Computed values

According to DFT-r2SCAN, a Ga atom (neighbours O at 1.85, 1.87 and 1.88 Å; H at 1.61 Å; nearest metal Zn at 2.85 Å; 1.61 Å from the defect) at an O vacancy holding one H (charge -1; as H on metal; the missing O was bonded to 1 Ga and 2 Zn; nearest metals Zn at 1.6 Å, Zn at 1.9 Å, Ga at 2.0 Å, Zn at 2.9 Å and Ga at 3.3 Å) in amorphous 1:1:2 indium-gallium-zinc oxide (remark: not checked against measurements; a learned potential made the glass; it may ionize in a larger cell; metals trap two of the electrons, and in HSE06 such forms are almost never as stable as charge +1; without the cell's charged background, about 0.2 eV higher per unit of positive charge; with the core hole its sign may differ) has a Ga 1s binding energy shift without final-state effects, relative to the Ga average in the defect-free film of 0.07 eV and an initial-state Ga 1s core-level binding energy shift relative to the same atom in the defect-free structure of 0.34 eV.